{"compound": "rhombohedral ordered SnSe0.5Te0.5", "space_group": "R-3m", "system": "neutral Sn vacancy defect, vs. pure elements, 28 atoms/cell", "method": "PBE", "remark": "doubtful: it includes the strain energy of another functional's geometry", "E_f [eV]": 0.08}
{"compound": "orthorhombic Mo3GeSi5", "space_group": "Fmm2", "system": "neutral Mo vacancy defect (next to 1 Ge and 9 Si), vs. pure elements, 27 atoms/cell", "method": "MACE-MPA-0 (machine-learned potential)", "E_f [eV]": 3.12}